DFT results

Ga(001) [Cmce]/Ga2Te5(101) [I4/m] interface | r²SCAN+rVV10 (remark: this method failed a lab check: work of separation) | work per unit area to separate the interface into two free surfaces: 0.67 J/m^2
CaSe(100) [Fm-3m]/SiSe2(010) [Ibam] stack | r²SCAN+rVV10 with HSE06 band edges | barrier height for holes going from CaSe to SiSe2: 1.50 eV | barrier height for electrons going from SiSe2 to CaSe: 1.69 eV
Cu(111)/rutile-type SiO2(110) interface | r²SCAN+rVV10 with HSE06 band edges | Schottky barrier to the conduction band: 3.11 eV; vs experiment: Cu on SiO2 (amorphous): Schottky barrier for electrons 3.8 eV (film, metal Fermi level to SiO2 conduction band edge)
1L-MoSi2N4/1L-W0.25Mo0.75Te2 | HSE06 with r²SCAN's spin-orbit shift | theoretical band gap Eg of W0.25Mo0.75Te2: 1.328 eV | theoretical band gap Eg of MoSi2N4: 2.396 eV
Sr3SiO5(101) [P4/ncc]/Ca4Bi2O(001) [I4/mmm] interface | r²SCAN+rVV10 | work per unit area to separate the interface into two free surfaces: 1.06 J/m^2 | smallest cross-interface atomic separation: 2.14 angstrom | interfacial dipole: -1.14 eV
interfacial indium impurity on silicon lattice sites, Y3Si5(0001) on Si(111), 1.3×10¹⁴ per cm² | HSE06 hybrid DFT (remark: a nearly equal site gives another shift; an idealized interface; the same calculation in r2SCAN failed its lab check) | Schottky barrier height for electrons, φBn: 0.44 eV | p-type Schottky barrier height: 0.71 eV
monolayer PtSe2 on NiSi2(111) | r²SCAN+rVV10 | ideal work of separation (unrelaxed): 0.845 J/m^2 | interlayer spacing at the contact: 2.473 angstrom | work function Φ of the contact: 4.518 eV | vacuum level with the sheet relative to that without it: 0.116 eV
Ta(110) [Im-3m]/ZnS(110) [F-43m] interface | r²SCAN+rVV10 (remark: this method failed a lab check: work of separation) | work per unit area to separate the interface into two free surfaces: 2.58 J/m^2
Ag(001) on Si2N2O(010) (sinoite structure) | r²SCAN+rVV10 | metal–substrate distance: 1.83 angstrom
In0.125Al0.875Sb/AlAs0.375Sb0.625 on GaSb(001) | HSE06+SOC | barrier height for electrons going from In0.125Al0.875Sb to AlAs0.375Sb0.625: -0.267 eV | barrier height for holes going from In0.125Al0.875Sb to AlAs0.375Sb0.625: 0.242 eV | theoretical band gap Eg of In0.125Al0.875Sb: 1.352 eV | theoretical band gap Eg of AlAs0.375Sb0.625: 1.326 eV
In0.0625Al0.875Ga0.0625N/AlN heterojunction, coherently strained to (0001)-oriented AlN | HSE06+SOC | barrier height for electrons going from In0.0625Al0.875Ga0.0625N to AlN: 0.560 eV | theoretical band gap Eg of In0.0625Al0.875Ga0.0625N: 4.840 eV | theoretical band gap Eg of AlN: 5.636 eV
Ta(111) [Im-3m]/RuB2(100) [Pmmn] interface | r²SCAN+rVV10 | work per unit area to separate the interface into two free surfaces: 4.73 J/m^2 | smallest cross-interface atomic separation: 2.24 angstrom | work function difference (Ta minus RuB2): -1.21 eV
FePt(101) [P4/mmm]/La2SiO5(010) [P21/c] interface | r²SCAN+rVV10 (remark: this method failed a lab check: work of separation) | work per unit area to separate the interface into two free surfaces: 1.33 J/m^2
Ba3SiO5(112) [I4/mcm]/Xe(110) [Fm-3m] interface | r²SCAN+rVV10 | work per unit area to separate the interface into two free surfaces: 0.23 J/m^2 | smallest cross-interface atomic separation: 3.43 angstrom | interfacial dipole: -0.32 eV
ZrH deposited on β-Ga2O3(100) | r2SCAN meta-GGA | interface energy: -4.15 J/m^2
P6/mmm SrAg5(0001) on Fd-3m Si(111) | r²SCAN+rVV10 with HSE06 band edges (remark: this method failed a lab check: a barrier's change between two metals on one substrate) | Schottky barrier to the conduction band: 0.67 eV | Schottky barrier to the valence band: 0.45 eV
Pt2Ge3(100) [Pnma]/Sc2O2S(0001) [P63/mmc] interface | r²SCAN+rVV10 (remark: this method failed a lab check: work of separation) | work per unit area to separate the interface into two free surfaces: 0.97 J/m^2
ZnSe(110) [F-43m]/SiSe2(010) [Ibam] stack | r²SCAN+rVV10 with HSE06 band edges | barrier height for holes going from ZnSe to SiSe2: 0.13 eV | barrier height for electrons going from SiSe2 to ZnSe: -0.19 eV
Ti2AlC(0001) [P63/mmc]/SrCu2O2(100) [I41/amd] interface | r²SCAN+rVV10 | smallest cross-interface atomic separation: 1.98 angstrom | interfacial dipole: 2.17 eV
film of largely disordered Al on a-HfO2, interfacial oxygen 7 nm⁻² | r2SCAN meta-GGA (remark: a learned potential made the glass; this method failed its lab check) | EWF: 3.437 eV
Li2CN2(101) [I4/mmm]/HfZrO4(101) [P-1] [baddeleyite (-101)] stack | r²SCAN+rVV10 with HSE06 band edges | barrier height for holes going from Li2CN2 to HfZrO4: 1.21 eV | barrier height for electrons going from HfZrO4 to Li2CN2: 0.76 eV
PtSn2 deposited on GaN(0001) | r2SCAN meta-GGA | interface energy: 1.52 J/m^2
Cmcm ScSi(010) on Pmn21 Cu3AsS4(010) | r²SCAN+rVV10 with HSE06 band edges (remark: this method failed a lab check: a barrier's change between two metals on one substrate) | Schottky barrier to the conduction band: 0.50 eV | Schottky barrier to the valence band: 0.47 eV
V2C deposited on Si(110) | r²SCAN with HSE06 band edges (remark: this method failed its lab check) | Schottky barrier to the conduction band: 0.51 eV | Schottky barrier to the valence band: 0.61 eV